Computed values

Formula; System; Theory; Remark; BE(O 1s) relative to E_vac of the surface prior to adsorption (single-line experimental calibration) [eV]; O 1s chemical shift referenced to the substrate's own O 1s line [eV]
a-SiO2 (4.1 OH/nm²); "O atom (in a molecule with no bond to the surface; bonded to 2 H; accepting an H bond from O, donating an H bond to O) of intact adsorbed H2O, coverage 0.69 × 10¹⁴ cm⁻²"; HSE06 ΔSCF on r2SCAN+rVV10 geometries; "its lab check passed, but had no case like this; one small patch, and a learned potential made the glass; the surface is metastable, as it has a lower form"; 539.17; 1.00